DFT results

Formula	Case	Method	Remark	Decadic logarithm of the uptake rate ratio r(W(110))/r(SiO2) at 150 °C	Decadic logarithm of the uptake rate ratio r(W(110))/r(SiO2) at 250 °C	Decadic logarithm of the uptake rate ratio r(W(110))/r(SiO2) at 350 °C
clean W(110) vs. amorphous SiO2 with 4.1 OH/nm²	initial uptake of tetrakis(ethylmethylamido)hafnium after the inhibitor aniline (100 Pa; a full layer wherever it stays), precursor partial pressure 10 Pa	transition-state theory on optB88-vdW//r2SCAN+rVV10 (no better than guessing on published processes)	r2SCAN+rVV10 missed its lab check on sticking probabilities; first steps on ideal surfaces, not a film's selectivity; one patch of a glass that a learned potential made; the slab has a lower form; this approach missed its lab check on selectivity; uptake on SiO2 may be too high; uptake on W(110) is rough	-1.4	-3.2	-4.5